First-principles data

Within DFT (r2SCAN), AlNiMg (Pnma, No. 62) is found to have an average QTAIM atomic volume of Mg of 6.0 Å^3, an average QTAIM atomic volume of Ni of 28.3 Å^3 and an average QTAIM atomic volume of Al of 10.8 Å^3.

Within DFT (r2SCAN), the 193Ir Mössbauer spectrum of IrWB4 (P-6m2, No. 187) is found to have an iridium isomer shift referenced to metallic iridium of -0.60 mm/s.